Calculated properties

Crystal & System & Method & Remark & Result \\
\hline
clean (100)-oriented TiN surface & Si atom (bonded to 3 H and Si, and to N of the surface) of intact adsorbed Si2H6, coverage = 0.86/nm2 & r2SCAN ΔSCF on r2SCAN+rVV10 geometries & not checked against measurements & core-level Si 2p3/2 binding-energy shift (relative to Si bonded to 3 H and Si in gaseous Si2H6, after adding the adsorbate-free surface's work function) -2.45 eV; initial-state part of the Si 2p3/2 shift (relative to Si bonded to 3 H and Si in gaseous Si2H6, after adding the adsorbate-free surface's work function) 0.27 eV; final-state (screening) part of the Si 2p3/2 shift (relative to Si bonded to 3 H and Si in gaseous Si2H6, after adding the adsorbate-free surface's work function) -2.72 eV \\
gaseous AlH2F & name: fluorodihydridoaluminium & B2GP-PLYP-D3(BJ)//ωB97X-D3(BJ) & not checked against measurements & adiabatic electron affinity 0.27 eV; anion vertical detachment energy 1.09 eV \\